Simulation summary

| Compound | Space group | System | Theory | Remark | Result | lab value |
|---|---|---|---|---|---|---|
| CdI2 | R-3m | nanosheet, 3 layers | PBE+D3(BJ) | - | computed energy band gap 2.29 eV | bulk CdI2 (phase not stated): band gap 3.1 eV (bulk) |
| Nb | Im-3m | Ti substituting for Nb, 1 in 32 | PET-OMAD-S (machine-learned potential) | - | energy of substitution 0.11 eV | - |
| Hf4AuAgAl6 | C2/m | - | DFT (PBEsol) | - | unit-cell parameter a 8.994 Å; b-axis length 5.287 Å; lattice parameter c 9.155 Å | - |
| tetragonal ZrO2 | - | - | DFT (r2SCAN) | doubtful: it includes the strain energy of another functional's geometry | enthalpy of formation -3.77 eV atom⁻¹ | ZrO2 (phase not stated): formation enthalpy -1097.5 kJ/mol, or -3.7916 eV/atom (298 K) |
| Ga2NiPt | P4/mmm | (110) facet, 8.5 Å film | revPBE | doubtful | electronic density of states near the Fermi level (within about 0.2 eV) 0.497 states/eV per atom | - |
| PdRuGe2 | P21 | (100) facet, 14.5 Å film | SevenNet-0 (machine-learned potential) | - | surface formation energy 0.68 J m⁻² | - |
| Zn4Hf3ZrO12 | R3 | - | DFT (PBEsol) | - | electron effective mass 0.41 mₑ | - |
| ZnMgAg | Cmcm | - | DFT (r2SCAN) | - | electronic density of states near the Fermi level (within about 0.4 eV) 0.266 states/eV per atom; maximum phonon frequency at Γ (simulation cell) 354.0 cm-1 | - |